DFT results

With PBEsol, we obtain for Sn3Pb2Si3 (space group Amm2) a formation energy of 0.26 eV per atom.